Simulation summary

Compound & Space group & Functional & Electronic density of states near the Fermi level (within about 0.2 eV) [states/eV per atom] \\
\hline
ZnMoPt$_{6}$ & P4/mmm & SOGGA & 0.653 \\